Formula; Space group; Case; Theory; Result
La5PdSe4; I4/mmm; -; r²SCAN+rVV10; "density ρ 6.61 g cm⁻³; energy above the lowest-energy combination of other phases 38 meV per atom; cohesive energy 5.59 eV per atom; DOS at E_F 0.69 per eV per atom"
CdAlSbTe; R3m; V(Al)^0; r2SCAN; total magnetic moment difference (cell with one vacancy minus perfect cell) 2.78 μB
La3Ni4P4; Immm; (017) surface; the study of adsorption in HSE06 (starting from r²SCAN's structures); "COOH adsorption energy (HSE06) -2.43 eV; HSE06 adsorption energy difference (COOH minus HCOO) 0.554 eV; HCOO adsorption energy (HSE06) -2.99 eV"
Er2OsAl3; P63/mmc; -; r2SCAN; root-mean-square Fermi speed ⟨v_F²⟩^(1/2) 2.86 10⁵ m/s
ordered Mg0.25Zn0.75O; Cm; -; py-sc-fermi, on r²SCAN's energies with HSE06's band edges; "Fermi level relative to the VBM at room temperature 0.90 eV; log10 valence-band hole density (cm⁻³, T = 300 K) 5.0; log₁₀(incorporated acceptor concentration/cm⁻³) 18.7"
LuSeBr; Pmmn; -; optB86b-vdW; "density ρ 6.35 g cm⁻³; energy above the lowest-energy combination of other phases -1 meV per atom"
YAl3N4; Cm; -; r2SCAN; formation energy -1.44 eV per atom
Sr3Ta2O8; C2/c; -; an optimally tuned hybrid with spin-orbit coupling; calculated E_gap 6.61 eV